Simulation summary

Crystal & Space group & Case & Theory & Remark & Calculated bandgap [eV] \\
\hline
monoclinic In1 S2 Sb1 & C2/m & fixed InSbSe₂ cell & DFT-HSE06 & - & 0.9 \\
orthorhombic Hf1 Mo1 O5 & Amm2 & at p = 2 GPa & DFT-r2SCAN & - & 0.0 \\
tetragonal Cr4 Ta3 & I4/mmm & - & MVS & - & 0.0 \\
orthorhombic Ag1 Cu2 Ti1 & Pmm2 & - & DFT-HSE06 & - & 0.0 \\
trigonal Ga1 Na1 O8 W2 & P-3m1 & - & MS0 & - & 4.9 \\
tetragonal Mn1 Pd8 & I4/mmm & -0.5% isotropic strain within the (110) plane & HSE12 & - & 0.0 \\
ScSF & P4/nmm & - & AM05 & - & 0.6 \\
MoCo2NiSi5 & Cm & - & DFT-HSE06 & doubtful & 0.3 \\